formula  space group  case  theory  energy of a vacancy of S in a face [eV]
Al4HfS8  P2/m  element: S  r²SCAN+D4  2.95
Lu$_{2}$HfS$_{5}$  C2/m, No. 12  -  r²SCAN+D4  4.41